DFT results

## HNEtMe adsorbed on α-cristobalite SiO2(101) with 2.4 OSiMe3 and 2.4 OH per nm², coverage 0.61 per nm², intact
rev-vdW-DF2//r2SCAN+rVV10 results
remark: not checked against measurements; distant slab atoms move, so it may depend on the cell's size; one of several forms of this termination
binding energy to the surface (negative if bound): -0.70 eV

## SiH3(NiPr2)/Si(100)-(2×1)-H (one H bonded to each dimer atom), coverage 0.85 per nm², intact
rev-vdW-DF2//r2SCAN+rVV10 results
remark: not checked against measurements
binding energy to the surface (negative if bound): -0.45 eV

## NH3/α-Al2O3(0001) (clean surface), coverage 0.73 per nm², intact
RPA+rSE@PBEsol//r2SCAN+rVV10 results
binding energy to the surface (negative if bound): -1.77 eV

## chd ligand (1,3-cyclohexadiene) bound to the Mo(321) surface, chd: 1,3-cyclohexadiene
RPBE//rev-vdW-DF2 results
remark: the same calculation in rev-vdW-DF2 missed its lab check
ΔE_ads (negative for stable adsorption): -1.69 eV
ΔE_form (ref. CH4(g) and H2(g)): 5.58 eV

## AlMe3 adsorbed on bare monoclinic HfO2(-111), coverage 0.76 per nm², intact
RPA+rSE@PBEsol//r2SCAN+rVV10 results
remark: not checked against measurements; counts from the monomer, though the vapour can be largely dimers
binding energy to the surface (negative if bound): -2.26 eV

## butanal adsorbed on bare Ru(0001), coverage 0.99 per nm², intact
rev-vdW-DF2 results
remark: the same calculation in r2SCAN+rVV10 missed its lab check
binding energy to the surface (negative if bound): -1.39 eV